Be-doped GaP (1×10¹⁵ cm⁻³) under +0.39% strain
functional: VASP (r2SCAN)
remark: the next with an even envelope
splitting to the next level: 22.4 meV

InP with 2×10¹³ cm⁻³ Zn at +0.5% strain
functional: VASP (r2SCAN)
remark: the next with an even envelope
splitting to the next level: 23.2 meV

silicon doped with 7×10¹³ cm⁻³ of boron at a strain of +0.42%
functional: VASP (PBEsol)
remark: the next with an even envelope
splitting to the next level: 26.1 meV

+0.11%-strained Si with [As] = 5.7 × 10¹⁴ cm⁻³
functional: effective-mass theory with HSE06 parameters and dopant level
remark: the next with an even envelope
splitting to the next level: 5.80 meV